{"compound": "Cu3 K1 Se3", "space_group": "Pm-3n", "method": "r²SCAN", "density ρ [g/cc]": 5.00, "formation energy ΔE_cp relative to the most competing phases [meV atom⁻¹]": 12, "energy of cohesion [eV/atom]": 3.38, "total density of states (TDOS) at E_F [per eV per atom]": 0.65}
{"compound": "monoclinic calcium pyroniobate", "method": "r²SCAN", "density ρ [g/cc]": 4.49, "formation energy ΔE_cp relative to the most competing phases [meV atom⁻¹]": -20, "energy of cohesion [eV/atom]": 6.56, "experiment": "density 4.39 g/cm³"}